{"formula": "Ti2Co", "sg": "I4/mmm", "case": "(001) surface", "xc": "r2SCAN meta-GGA", "work function [eV]": 3.82}
{"formula": "K2Pd6Si(1 1 1) surface", "sg": "Fm-3m", "xc": "r2SCAN meta-GGA", "work function [eV]": 3.10}